Simulation summary

formula & symmetry & functional & result \\
\hline
SrLaCuS$_3$ & Cmcm, orthorhombic & DFT (r2SCAN) & ΔE(VB1–VB2) 0.00 eV \\
Cs$_3$BaMg$_2$F$_9$ & P-3m1, trigonal & DFT (r2SCAN) & EFG tensor eigenvalue V$_{zz}$ for Ba -8.70 ×10²¹ V/m²; asymmetry parameter η of the Ba EFG tensor 0.00; magnitude of C$_Q$(Ba) 49.6 MHz; highest-frequency Ba NQR line 24.8 MHz; EFG tensor eigenvalue V$_{zz}$ for Mg 0.179 ×10²¹ V/m²; asymmetry parameter η of the Mg EFG tensor 0.00 \\
Mg$_3$Pd$_{12}$Ag & P4/mmm, tetragonal & DFT (r2SCAN) & volume per atom 15 Å³/atom \\
Zr$_3$Rh$_2$IrGa$_3$ & P-62m, hexagonal & DFT (r2SCAN) & average Bader volume of Zr 13.7 Å3; average Bader volume of Rh 22.0 Å3; average Bader volume of Ir 22.2 Å3; average Bader volume of Ga 15.3 Å3 \\
Pb2MnWO6 & Fm-3m & r2SCAN+U & valence-band separation E$_{v1}$ − E$_{v2}$ within the VBM spin channel 0.01 eV \\
YAu$_4$GaAl$_2$ & R-3m, rhombohedral & DFT (r2SCAN) & yttrium 4d occupation number per atom 2.1; mean energy of the filled yttrium 4d states measured from the Fermi level -2.56 eV; gold 5d occupation number per atom 9.6; mean energy of the filled gold 5d states measured from the Fermi level -5.37 eV; gallium 4s occupation number per atom 1.3; mean energy of the filled gallium 4s states measured from the Fermi level -6.41 eV \\
KNaPb2F6 & P21/c & DFT (r2SCAN) & effective mass of electrons along the ab-plane normal 0.47 m0; electron effective mass along the b axis 1.3 m0; electron effective mass along [100] 1.3 m0 \\
GdAg$_6$O$_8$Cl & Fm-3m, cubic & DFT (r2SCAN) & Fermi-level DOS projected onto Ag 4d orbitals (per eV per Ag atom) 0.66; Fermi-level DOS projected onto Gd 5d orbitals (per eV per Gd atom) 0.12; Fermi-level DOS projected onto Gd 4f orbitals (per eV per Gd atom) 0.024; Fermi-level DOS projected onto Cl 3p orbitals (per eV per Cl atom) 0.15; Fermi-level DOS projected onto O 2p orbitals (per eV per O atom) 0.58 \\
Zn$_2$MnO$_3$ & Cc, monoclinic & DFT (r2SCAN) & mean local plus induced spin moment per Mn atom 4.92 μ_B \\
L12 TmIn$_3$ & - & DFT (r2SCAN) & average Bader volume of Tm 17.5 Å3; average Bader volume of In 26.1 Å3 \\
Y2ScSb3 & C2/m & r2SCAN+rVV10 & yttrium 4d occupation number per atom 2.0; scandium 3d occupation number per atom 1.7; mean energy of the filled scandium 3d states measured from the Fermi level -2.07 eV; antimony 5s occupation number per atom 1.5; mean energy of the filled antimony 5s states measured from the Fermi level -9.19 eV; antimony 5p occupation number per atom 3.9 \\
Fr3Mn2Br7 & I4/mmm & r2SCAN+U+rVV10 & largest sphere-integrated spin magnetic moment 4.53 μ_B \\
Sr$_8$SbAs$_5$ & I-4, tetragonal & r2SCAN+rVV10 & density of states at the Fermi level with spin-orbit coupling 0.72 per eV per atom \\
Ba$_2$In$_6$Ge$_3$ & P-62m, hexagonal & DFT (r2SCAN) & reflectance at 450 nm 63 %; reflectance at 550 nm 59 %; reflectance at 633 nm 63 %; reflectance at 650 nm 63 % \\
CaAg$_6$Ga$_2$ & P4/mmm, tetragonal & DFT (r2SCAN) & worst-axis ρ$_{0λ}$ 17.8 ×10⁻¹⁶ Ω m² \\
HfZr$_2$P & Cmcm, orthorhombic & DFT (r2SCAN) & volume per atom 20 Å³/atom \\